Computed values

monoclinic HfO₂ (P2₁/c), complex formed by O-site N and Hf-site Ta, in its lowest form at each charge by HSE06 (remark: the pair may not be bound; the supercell may bias an open shell's anisotropy; its two charges lie on unlike sites or axes; not checked against measurements) → CTL (+3/0) referenced to the valence band edge, cell volume changed hydrostatically by -1.5% 1.399 eV, CTL (+3/0) referenced to the valence band edge, cell volume changed hydrostatically by +1.5% 1.441 eV, Fermi level above EV at which the stable charge state changes between +3 and 0, with -2% biaxial strain in the (001) plane 1.457 eV, Fermi level above EV at which the stable charge state changes between +3 and 0, with +2% biaxial strain in the (001) plane 1.452 eV, ε(+3/0) − E_VBM under [100] uniaxial stress at -1% strain 1.427 eV, ε(+3/0) − E_VBM under [100] uniaxial stress at +1% strain 1.405 eV
pristine Mo(110), band of the C-H stretch of CH3 bonded to two Mo and Pt (the 2nd highest in wavenumber of 3 such; one mode per cell) at the reacting site after the step Pt(MeCp)Me3 → Pt(MeCp)Me2* + Me*, 1.1 nm² cell by PBEsol (remark: such values missed their lab check in r2SCAN+rVV10; other bonds also changed, which the equation doesn't show; the product may have lower forms) → ω_harm 2697 cm-1
transition state 1 in the aqueous-phase Ta–O scission of the Ta₂O₅ model cluster TaO(OH)₂-OTaO(OH)₂ by HF, no further explicit waters, etchant at 1 mol/L, a path on which the metal first binds the new group; at this point: Ta-F forms and H transfer by B3LYP-D4/C-PCM → Ta–O(leaving group) distance 1.960 angstrom, magnitude of the imaginary frequency ν‡ 102 cm-1, d(Ta–F) of the forming bond 2.670 angstrom, angle θ between the incipient bond and the bond to the leaving group (LG) 79 °
hydroxylated α-cristobalite SiO₂(101) (single silanols, 4.9 OH/nm²), band of the Hf-C stretch of CH bonded to two C and Hf (mixed with the skeletal bend at CH bonded to two C and Hf; 2 modes per cell) at the reacting site after the step O-H* + HfCp2Me2 → O-Hf(C5H5)2Me* + CH4, 1.6 nm² cell by rev-vdW-DF2 (remark: the product may have lower forms) → average length of the stretching bonds 2.506 angstrom
XeF₂ adsorption on OH- and H-covered Ge(100)-2×1, one OH and one H per dimer, all OH on the same side of the row, coverage 0.78 per nm², reacted: split into Xe (unbound) and 2 × F (on Ge), 2 Xe-F bonds opened by HSE06-D3//r2SCAN+rVV10 (remark: not checked against measurements; other products may be lower) → reactive chemisorption energy, gas-phase reference (negative = exothermic) -5.51 eV
rutile SnO₂, Sn-site Zn, charge +1, spin 3/2, about Cs symmetry, nucleus: Sn with 6 O at 2.01 to 2.15 Å, 2.15 Å from the atom with the most spin, mean of 2 alike by DD-PBE0 on HSE06 geometries (remark: a lower, rearranged state exists; the isotropic part lacks core polarization) → ¹¹⁹Sn isotropic hyperfine parameter 50.5 MHz, A_dip(¹¹⁹Sn) (A∥ = A_iso + 2A_dip) 1.81 MHz
amorphous In-Ga-Zn oxide (In:Ga:Zn = 10:1:1), O atom (bonded to 4 In; 3.40 Å from the defect) at interstitial H (charge -1; as H on metal; nearest metals In at 1.8 Å, In at 2.8 Å, Zn at 2.9 Å, Ga at 3.2 Å and In at 3.2 Å) by r²SCAN (remark: such values missed their lab check; a learned potential made the glass; usually not the lowest form at this charge; includes a lasting rearrangement of the glass) → NQCC C_Q for ¹⁷O -2.82 MHz, quadrupolar asymmetry parameter ηQ 0.61
AlH(N(CH3)2) adsorbed on Al/Cu-terminated θ-CuAl2(101) by rev-vdW-DF2 → shortest interfacial Al–Cu bond, adsorbate Al to surface Cu 2.38 angstrom, shortest Al_ads–Al_surf distance 2.80 angstrom, shortest interfacial N–Al bond, adsorbate N to surface Al 2.00 angstrom, r(Al–N) within the adsorbate 1.99 angstrom, r(C–N) within the adsorbate 1.49 angstrom, r(Al–H) within the adsorbate 1.60 angstrom
Al₇BN₈ (Cm), B-site Nb, an ordered alloy by HSE06 (remark: the carriers may be the host's own; a charge may not be stable) → lowest stable charge state q -1 e
amorphous Ga-Zn mixed oxide with a molar Ga-to-Zn ratio of 1:2, Zn atom (bonded to 4 O; 3.95 Å from the defect) at an O vacancy holding two H (charge 0; as two H on metals; the missing O was bonded to 1 Ga and 3 Zn; nearest metals Zn at 2.0 Å, Ga at 2.2 Å, Zn at 2.3 Å, Zn at 2.3 Å and Ga at 3.3 Å) by r²SCAN (remark: not checked against measurements; a learned potential made the glass; with the core hole its sign may differ) → Zn 1s binding energy shift without final-state effects, relative to the Zn average in the defect-free film -0.04 eV, initial-state Zn 1s core-level shift (CLS) from the same atom's binding energy in the pristine structure -0.17 eV
wurtzite AlN (P6₃mc), complex formed by N-site C and Al-site Ca, charge -1, spin 1/2, about C3v symmetry, nucleus: Al with 4 N at 1.90 to 1.93 Å, 2.67 Å from the atom with the most spin by HSE06 → e²qQ/h of ²⁷Al 4.13 MHz, electric field gradient asymmetry parameter 0.00, site spin magnetisation (Voronoi-cell integration) 0.012 electrons, s-orbital spin population in the atom's PAW sphere -0.001 electrons, PAW-sphere p spin population of the atom -0.002 electrons, d-projected spin magnetization within the atom's PAW sphere 0.003 electrons
adsorbed Cl atom on δ-phase Ni₂Si(100) (setting b < a < c) with Ni termination and a precoverage of 2.9 CH₂CHCH₂ per nm², 1.05 nm² cell by rev-vdW-DF2 → adsorbate net charge from Bader charge analysis -0.61 e, Δφ on adsorption 0.15 eV, maximum harmonic vibrational wavenumber of the adsorbate 220 cm-1
amorphous Ga-Zn mixed oxide with a molar Ga-to-Zn ratio of 2:1, O atom (bonded to 2 Ga and 1 Zn; 3.05 Å from the defect) at an O vacancy (charge +2; the missing O was bonded to 2 Ga and 1 Zn; nearest metals Ga at 2.3 Å, Ga at 2.5 Å, Ga at 2.6 Å, Zn at 3.1 Å and Ga at 3.4 Å) by r²SCAN (remark: such values missed their lab check; a learned potential made the glass) → NQCC C_Q for ¹⁷O 6.37 MHz, quadrupolar asymmetry parameter ηQ 0.13
hydrogen interstitial defect in amorphous In-Ga-Zn oxide of metal composition In:Ga:Zn = 2:1:1, 171-atom sample no. 8 by r2SCAN + transition-state theory (remark: a learned potential made the glass; not checked against measurements) → ratio of proton to deuteron diffusion coefficients at 100 °C 2.0
alpha-Al₂O₃, O-site C by HSE06 (remark: the carriers may be the host's own; a charge may not be stable; a further charge may be stable) → maximum stable charge state 6 e
gaseous Nb(SiH3)F4, name: tetrafluoro(silyl)niobium by binary-encounter-Bethe (BEB) theory on G0W0 levels//ωB97X-D3(BJ) (remark: not checked against measurements) → total electron ionization cross section at 12 eV 0.197 Å², total electron ionization cross section at 15 eV 0.909 Å², total electron ionization cross section at 20 eV 3.42 Å², total electron ionization cross section at 30 eV 7.64 Å², total electron ionization cross section at 50 eV 11.4 Å², total electron ionization cross section at 70 eV 12.6 Å²
amorphous indium gallium zinc oxide with an atomic ratio of In:Ga:Zn = 1:3:2, H atom (neighbours Zn at 1.58 Å (which has 2 O), Ga at 1.83 Å (4 O); nearest O at 2.31 and 2.37 Å) at an O vacancy with one H 2.6 Å away (charge -1; as H on metal; the missing O was bonded to 1 Ga and 3 Zn; the metals nearest to the vacant site are Ga at 1.5 Å, Zn at 1.7 Å, Zn at 1.8 Å, Zn at 3.0 Å and Ga at 3.3 Å) by HSE06 on r2SCAN geometries (remark: such values missed their lab check, which had only other elements; a learned potential made the glass; metals trap two of the electrons, and in HSE06 such forms are almost never as stable as charge +1) → quadrupolar coupling C_Q(²H) 0.080 MHz, quadrupolar asymmetry parameter ηQ 0.20
Ru at the Ir(111)/β-Si₃N₄(0001) coincidence interface, one solute atom per 1.60 nm², matched at 25:3 surface cells, rotated by 30°, Si3N4 strained by 3.2% and 3.2% by RPBE (remark: the same calculation in r2SCAN missed its lab check; an idealized interface, with no sites tried inside the Si3N4; the fracture surfaces are metastable; includes a transfer of charge that parted faces wouldn't have) → Rice-Wang strengthening energy per solute atom (positive = strengthening, negative = embrittling), solute remaining on the Si₃N₄ surface 2.06 eV
RuTi (Pm-3m), Ca diffusion via vacancies, on Ti's site, paired with a vacancy of Ti by PBEsol on r2SCAN geometries (remark: not checked against measurements; an upper bound; activation energies built on it missed their lab check) → migration barrier in all three dimensions 2.59 eV, highest transition-state energy among the impurity hops, referenced to the ground-state impurity–vacancy complex 1.43 eV
wurtzite ZnO, Zn-site vanadium, charge +1, spin 1, about C3v symmetry, nucleus: V with 4 O at 1.91 to 1.92 Å, part of the defect and with the most spin by PBEsol on HSE06 geometries → site spin magnetisation (Voronoi-cell integration) 1.668 electrons
SiH3CH3 adsorbed on Co/Si-terminated CoSi(100) precovered with 2.6 acac per nm², 1.56 nm² cell, acac: acetylacetonate by rev-vdW-DF2 → r(C–H) within the adsorbate 1.10 angstrom, r(C–Si) within the adsorbate 1.87 angstrom, longest Si-H bond length in the adsorbate 1.50 angstrom
gas-phase abstraction pathway from SnCl₄ + GeH₃ to SnCl₃ + GeH₃Cl by ωB97X-D3(BJ) → entropy of reaction at 298 K and 1 bar 18.4 J/(mol K), vibrational zero-point term in ΔrH 7.4 kJ/mol
oxygen vacancy near the GeO₂/Ge(001) interface, 5.1 Å into the amorphous GeO2 from interface 2, total charge 0, reaction: Ge-Ge + a free H atom → Ge• + H-Ge, or a bridge of H by LC-ωPBE (remark: one path at one site in one model; the start is hardly a minimum; not checked against measurements) → E_init relative to the isolated neutral site and a free H atom 0.02 eV
amorphous Ga-Zn mixed oxide with a molar Ga-to-Zn ratio of 1:5, Ga atom (bonded to 5 O; to 4 O without the defect; 3.72 Å from the defect) at an O vacancy holding two H (charge 0; as two H on metals; the missing O was bonded to 1 Ga and 3 Zn; nearest metals Zn at 1.6 Å, Ga at 2.0 Å, Zn at 2.2 Å, Zn at 2.3 Å and Ga at 3.3 Å) by HSE06 on r2SCAN geometries (remark: such values missed their lab check; a learned potential made the glass) → ⁷¹Ga quadrupole coupling constant (C_Q) 8.5 MHz